Within PBEsol on rescaled r2SCAN geometries (VASP), Te substituting for Au at the (111) coherent twin boundary in Au (Fm-3m) (referenced to the corresponding site in the bulk crystal) (remark: not checked against measurements) is found to have a site energy at 0.0 Å from the fault center (hexagonal stacking) of -0.078 eV and a relative energy of the site with local cubic stacking at a distance of 2.4 Å from the middle of the fault of -0.072 eV.
O_C at the ISF on the (111) plane in SiC (F-43m) (0 charge state, referenced to the corresponding site in the bulk) was studied in PBEsol on rescaled r2SCAN geometries (VASP) (remark: not checked against measurements; the charge may not stay on the guest; a lower structure may be missing), where its site energy at 0.3 Å from the fault center toward the anion face (hexagonal stacking) equals 0.740 eV, its segregation energy in a hexagonally stacked layer 2.2 Å from the fault centre towards the cation face equals 0.545 eV and its site energy ΔE in a cubic stacking environment, 4.7 Å from the centre of the planar defect towards the cation-terminated face equals 0.251 eV.
Within HSE06 on r2SCAN geometries (VASP), substitutional Hf on the Si site at the I3 (T2) (0001) stacking fault in Si (P63/mmc) (0 charge state, referenced to the corresponding site in the bulk) (remark: not checked against measurements; a lower structure may be missing) is found to have a site energy at 1.2 Å from the fault center (hexagonal stacking) of 0.236 eV and a relative energy of the site with local cubic stacking at a distance of 2.0 Å from the middle of the fault of -0.025 eV.
Within RPBE on rescaled PBEsol geometries, the indium impurity atom on the (111) facet of Ir (Fm-3m) (referenced to indium replacing a surface-layer iridium atom in the middle of the terrace, one solute per 8.1 Å of step, on unreconstructed vicinal (332) with terraces of width 12.5 Å and close-packed B steps exposing triangular microfacets) (remark: not checked against measurements) is found to have a site energy for substitution of a step-edge Ir atom of -0.56 eV, an E_site (solute replacing top-layer Ir at the step foot) of 1.30 eV, a relative energy of the step-bound adatom configuration (additional Ir atom taken at the bulk energy per atom) of -0.36 eV and a site energy as a terrace adatom (extra Ir atom referenced to the bulk) of 0.16 eV.
Within r2SCAN (VASP), (0001) intrinsic stacking fault of type I2 with an Cu interstitial in CdSe (P63mc) (+1 charge state, referenced to its preferred bulk site on the energetically favored side of the polar fault) (remark: not checked against measurements; uncertain by about 0.01 eV from the potential step across the fault) is found to have a relative energy of the site coordinated by 3 Se, 12.4 Å from the fault centre towards the anion-terminated face of 0.021 eV.
Sb_C at the ISF on the (111) plane in C (Fd-3m) (charge state 0, carrier included as in heavily doped material, relative to the bulk site) was studied in r2SCAN (VASP) (remark: not checked against measurements), where its site energy at 0.3 Å from the fault center (hexagonal stacking) equals -0.615 eV, its site energy at 1.8 Å from the fault center (hexagonal stacking) equals -0.204 eV, its relative energy of the site with local cubic stacking at a distance of 2.3 Å from the middle of the fault equals -0.199 eV, its relative energy of the site with local cubic stacking at a distance of 3.9 Å from the middle of the fault equals 0.183 eV and its relative energy of the site with local cubic stacking at a distance of 10.1 Å from the middle of the fault equals 0.002 eV.
Within RPBE on rescaled PBEsol geometries, the antimony impurity atom on the (110) facet of Mo (Im-3m) (one Sb solute per 8.1 Å of ledge, unreconstructed vicinal (5 4 -1) face with ledges along [1-11] and terraces 11.5 Å across, energy zero taken as Sb embedded mid-terrace in the top layer, replacing one Mo) (remark: not checked against measurements; the guest largely left this site as it relaxed) is found to have an E_site (solute replacing top-layer Mo at the step foot) of 1.31 eV.
Zn substituting for B at the (111) coherent twin boundary in BAs (F-43m) (rotation-type twin, net charge -1, vs. the equivalent bulk site on whichever side of the polar fault is lower in energy) was studied in PBEsol on rescaled r2SCAN geometries (VASP) (remark: not checked against measurements; uncertain by about 0.005 eV from the potential step across the fault), where its site energy at 1.1 Å from the fault center toward the anion face (hexagonal stacking) equals -0.087 eV and its site energy ΔE in a cubic stacking environment, 1.7 Å from the centre of the planar defect towards the cation-terminated face equals -0.064 eV.